Calculated properties

KOH·2H2O (space group I4mm, No. 107) by r2SCAN+rVV10 -> density 1.97 g/cm³, energy above competing phases 20 meV/atom, cohesive energy 3.59 eV/atom
CuCoS4 (space group P21/c, No. 14) by DFT (PBE) -> density 4.63 g/cm³, energy above competing phases 51 meV/atom, cohesive energy 3.70 eV/atom, states at Fermi level 0.30 per eV per atom
Mn5O6 (space group C2/m) by r2SCAN meta-GGA -> density 5.00 g/cm³, energy above competing phases 49 meV/atom, cohesive energy 4.99 eV/atom
Mn3In (space group P63/mmc, No. 194) by r2SCAN meta-GGA -> density 6.91 g/cm³, energy above competing phases -11 meV/atom, cohesive energy 3.05 eV/atom, states at Fermi level 0.63 per eV per atom
Th2ReOs3 (space group P63/mmc, No. 194) by r2SCAN meta-GGA -> density 17.65 g/cm³, energy above competing phases 23 meV/atom, cohesive energy 7.53 eV/atom, states at Fermi level 0.98 per eV per atom
MgCrO3 (space group Pc, No. 7) by r2SCAN+U+rVV10 -> density 4.33 g/cm³
ZrPdAuIn (space group F-43m, No. 216) by r2SCAN meta-GGA -> density 11.38 g/cm³, cohesive energy 4.55 eV/atom, states at Fermi level 0.40 per eV per atom
MnCrSbO6 (space group P-421m) by r2SCAN meta-GGA -> density 5.84 g/cm³, energy above competing phases 19 meV/atom, cohesive energy 4.88 eV/atom, states at Fermi level 0.08 per eV per atom